Crystal & System & Functional & Remark & Oxygen-17 quadrupolar coupling C_Q [MHz] \\
\hline
a-InGaZnO$_4$ model prepared by cooling at 3 K/ps & O atom (bonded to 2 In, 1 Ga and 1 Zn at 1.98 to 2.44 Å), defect-free, melt-quenched sample 4 & r2SCAN with semicore states & such values missed their lab check; a learned potential made the glass & 2.56 \\